DFT results

r2SCAN predicts that magnesium cadmium zinc selenide (Mg₂CdZnSe₄) [Cm, monoclinic] has a directionally averaged hole effective mass (harmonic mean) of 0.394 m0. TASK gives CBr4N2S3 [Pna21] (remark: doubtful) a directionally averaged hole effective mass (harmonic mean) of 3.308 m0. r2SCAN predicts that cesium beryllium arsenide (CsBe₄As₃) [P4/mmm, tetragonal] has a directionally averaged hole effective mass (harmonic mean) of 0.282 m0. TASK gives ZnGeIn2O5 [P3m1] (remark: doubtful) a directionally averaged hole effective mass (harmonic mean) of 1.780 m0. HSE06+D3(BJ) gives C₁₀H₈Cl₂F₂N₂Pt [P1̄, triclinic] (P = 0.5 GPa) (remark: doubtful) a directionally averaged hole effective mass (harmonic mean) of 8.645 m0. rev-vdW-DF2 predicts that bismuth gallium oxide (BiGaO₃) [P4mm, tetragonal] has a directionally averaged hole effective mass (harmonic mean) of 0.729 m0. optB88-vdW predicts that copper zinc scandium oxide (CuZnScO₃) [P3m1, trigonal] (remark: doubtful: the gap is so narrow that the bands may be inverted) has a directionally averaged hole effective mass (harmonic mean) of 5.744 m0. LDA predicts that C₁₄H₁₂F₄I₂N₂ [P2₁/c, monoclinic] has a directionally averaged hole effective mass (harmonic mean) of 2.760 m0. r2SCAN gives lanthanum scandium oxide (LaSc₃O₆) [Imm2, orthorhombic] (under biaxial strain of -0.5% in the (010) plane) a directionally averaged hole effective mass (harmonic mean) of 1.118 m0, an E_strained − E_unstrained of 0.765 meV/atom and an average in-plane stress (tensile positive) of -1.703 GPa. PBEsol+D3 predicts that ilmenite-type SnZnO₃ (-2% [0001] uniaxial strain) has a directionally averaged hole effective mass (harmonic mean) of 2.318 m0, an E_strained − E_unstrained of 1.904 meV/atom and a uniaxial stress (+ tensile, − compressive) of -3.426 GPa. rMGGAC predicts that urea (CH₄N₂O) has a directionally averaged hole effective mass (harmonic mean) of 5.045 m0. r2SCAN predicts that Rb2PbHfSe4 [P-1] (P-1 order) (remark: doubtful) has a directionally averaged hole effective mass (harmonic mean) of 0.606 m0. r2SCAN+rVV10 predicts that ruthenium phosphide (RuP₄) [C222₁, orthorhombic] (using the FeP₄ cell parameters) has a directionally averaged hole effective mass (harmonic mean) of 0.315 m0. r2SCAN predicts that francium silver copper selenide (FrAg₂CuSe₂) [C2/m, monoclinic] has a directionally averaged hole effective mass (harmonic mean) of 0.641 m0, a Hill-averaged shear modulus GH of 7.26 GPa, a Young's modulus E in the Hill approximation of 18.73 GPa, a Poisson's ratio νH in the Hill approximation of 0.289 and a polycrystalline longitudinal sound velocity of 2.119 km s⁻¹. PBEsol predicts that Pb₂ZnMg₃S₄Se₂ [P1, triclinic] (under biaxial strain of -1.5% in the (001) plane) has a directionally averaged hole effective mass (harmonic mean) of 1.162 m0, an E_strained − E_unstrained of 1.550 meV/atom and an average in-plane stress (tensile positive) of -0.595 GPa. r2SCAN predicts that calcium scandium oxide (CaSc₂O₄) [Pnma, orthorhombic] (+1.5% [010] uniaxial strain) has a directionally averaged hole effective mass (harmonic mean) of 1.738 m0, an E_strained − E_unstrained of 2.348 meV/atom and a uniaxial stress (+ tensile, − compressive) of 4.457 GPa. HSE06+D3(BJ) gives C10H6F6N2O2 [P-1] (remark: doubtful) a directionally averaged hole effective mass (harmonic mean) of 5.867 m0. r2SCAN predicts that Bi2Se3O10 [C2/c] has a directionally averaged hole effective mass (harmonic mean) of 2.878 m0. LDA predicts that strontium lead selenide (Sr₅PbSe₆) [P3̄1m, trigonal] has a directionally averaged hole effective mass (harmonic mean) of 0.517 m0. r2SCAN+D3(BJ) predicts that CO₂ [P4₂/mnm, tetragonal] (P = 0.5 GPa) (remark: doubtful) has a directionally averaged hole effective mass (harmonic mean) of 3.031 m0. r2SCAN gives ordered K₀.₆Na₀.₄Br [I4/mmm, tetragonal] a directionally averaged hole effective mass (harmonic mean) of 1.508 m0. r2SCAN predicts that ScInGe₂O₇ [C2, monoclinic] (using the YScGe₂O₇ cell parameters) has a directionally averaged hole effective mass (harmonic mean) of 1.482 m0, a Hill-averaged shear modulus GH of 54.36 GPa, a Young's modulus E in the Hill approximation of 143.2 GPa, a Poisson's ratio νH in the Hill approximation of 0.317 and a polycrystalline longitudinal sound velocity of 6.514 km s⁻¹. MVS predicts that C₁₀H₂₄Cu₂N₄O₈ [P1̄, triclinic] (P = 4 GPa) (remark: not the ground state; doubtful) has a directionally averaged hole effective mass (harmonic mean) of 2.886 m0. SG4 gives gamma-TeO₂ (+2% [001] uniaxial strain) a directionally averaged hole effective mass (harmonic mean) of 3.669 m0, a median energy of optical excitations of 6.000 eV, an E_strained − E_unstrained of 0.457 meV/atom and a uniaxial stress (+ tensile, − compressive) of 0.665 GPa.